First-principles data

- WPdNi6 in P4/mmm, neutral Pd vacancy, 32-atom cell: r2SCAN meta-GGA density of states within about 0.4 eV of the Fermi level 0.967 states/eV per atom, spin polarisation near the Fermi level -25.19 %, net spin moment of the cell 3.444 μB, largest spin moment on one atom 0.577 μB